Computed values

When the (110) Zr₃Au surface in No. 123 (11.3 Å film) is calculated with DFT (r2SCAN), the work function is 3.85 eV.
When the (11-20) surface of V4SnC2Se in P-6m2 (4.6 Å film) is calculated with rev-vdW-DF2, the work function is 4.46 eV.